Task: estimate the r2SCAN+rVV10 result for Fm-3m HfN(100) on R-3m KTbS2(10-11) (remark: this method failed a lab check: work of separation).
Answer: work per unit area to separate the interface into two free surfaces 0.65 J/m2

Task: estimate the r2SCAN+rVV10 with HSE06 band edges result for a rhombohedral LaAlO3(10-14)/monoclinic Ga2Se3(010) junction.
Answer: Ev(LaAlO3) - Ev(Ga2Se3) -2.39 eV and Ec(LaAlO3) - Ec(Ga2Se3) 0.79 eV

Q: What does r2SCAN+rVV10 give for the AgMg(110)–IrO2(100) interface?
A: The interlayer distance at the interface is 1.04 Å.

Q: What does r2SCAN+rVV10 with HSE06 band edges give for a tetragonal CoF2(100)/rhombohedral KNdTe2(10-14) junction (remark: 4f levels left out)?
A: The Ev(CoF2) - Ev(KNdTe2) is -2.26 eV and the Ec(CoF2) - Ec(KNdTe2) is 1.12 eV.

Task: estimate the r2SCAN+rVV10 result for bilayer As2Te2Se (remark: this method failed a lab check: work of separation).
Answer: energy per unit area required to separate the layers 0.329 J/m2

Task: estimate the a dielectric-dependent hybrid+SOC result for the interface of LaAlO3 with YAlxGa1−xO3 (x = 0.5) (substrate: LaAlO3(001)).
Answer: Ev(LaAlO3) - Ev(YAl0.5Ga0.5O3) 0.263 eV, computed Eg(LaAlO3) 5.680 eV and computed Eg(YAl0.5Ga0.5O3) 7.500 eV

Q: What does r²SCAN give for the Ti host with Nb solute?
A: The concentration derivative of the stacking fault energy is -14.204 mJ/m² per at.%, the pure-metal stacking-fault energy is 349.498 mJ/m² and the solute misfit volume is 1.229 Å^3.

Task: estimate the r²SCAN result for YAg on α-Ga2O3(0001).
Answer: interfacial energy -5.08 J/m2

Q: What does r²SCAN give for CdTe(001) contacted by La3Sn7?
A: The interfacial energy is -0.55 J/m2.

Q: What does r2SCAN+rVV10 give for P-43m Cu3NbSe4(110) on Ia-3 AgSbF6(110)?
A: The work per unit area to separate the interface into two free surfaces is 0.31 J/m2, the closest atomic contact across the interface is 2.00 Å and the interfacial dipole is -0.85 eV.

Q: What does r2SCAN+rVV10 give for cubic AgI(111)B with a hexagonal Ti2InN(0001) overlayer?
A: The closest atomic contact across the interface is 2.76 Å and the interfacial dipole is 0.32 eV.

Task: estimate the r2SCAN+rVV10 result for tetragonal ZnSnAs2(100) with a cubic InAs(100) overlayer, fit 3.
Answer: minimum atom–atom separation across the interface 2.42 Å